Simulation summary

crystal, space group, method, computed VBM–CBM gap [eV], observed
La2O3, No. 167, r²SCAN, 4.22, "La2O3 (P-3m1): band gap 6.0 eV (indirect, approximate)"